Computed values

MoCl₄* → MoCl₃* + Cl* on Mo(111) / harmonic transition-state theory on r²SCAN+rVV10//rev-vdW-DF2 (remark: the same calculation in rev-vdW-DF2 missed its lab check on barriers; it probably has a faster way to split; the saddle is mainly another motion than the bond's breaking; further bonds break past the saddle) / log10 of the rate constant of the forward reaction in s⁻¹ at 200 °C: 11.6 / log10 of the rate constant of the forward reaction in s⁻¹ at 300 °C: 11.7 / log10 of the rate constant of the forward reaction in s⁻¹ at 400 °C: 11.8 / log10(k_rev/s⁻¹) at 300 °C, per site at unit coverages: -8.6 / log10 of the reactive sticking coefficient at 300 °C: 0.0
copper cluster (n = 3) on a bare monoclinic-phase HfO₂(1̄11) substrate, unreacted adsorbed state / rev-vdW-DF2 (remark: the same calculation in r2SCAN+rVV10 missed its lab check; the heaped form may be barely stable, or a saddle) / energy of the heaped or upright form less the flat-lying form: 0.28 eV
low-density non-crystalline InGaZnO₄ (mass density 5.53 g/cm³), O atom (bonded to 2 In and 2 Ga; 2.80 Å from the defect) at an O vacancy holding two H (charge 0; as two H on metals; the missing O was bonded to 2 In and 1 Zn; nearest metals In at 2.0 Å, Zn at 2.1 Å, In at 2.1 Å, Zn at 3.6 Å and Zn at 3.6 Å) / HSE06 on r²SCAN geometries (remark: such values missed their lab check; a learned potential made the glass) / C_Q(¹⁷O): -2.16 MHz
first transition state in the aqueous cleavage of the Ga-O bond of Ga(OH)2(H2O)-OZn(OH)(H2O)2 (a cluster model of an oxide of In, Ga, Zn or Sn, such as IGZO or ITO) by F⁻, 3 further explicit waters, etchant at 1 mol/L, a path on which the metal first binds the new group; at this point: Ga-F forms / ωB97M-V/SMD//B3LYP-D4 / WBI(Ga–O_leaving): 0.55 / intrinsic atomic orbital partial charge on the central gallium atom: 1.30 e / IAO-derived partial atomic charge on the O being displaced: -0.98 e / Ga-F Wiberg bond order (forming bond): 0.14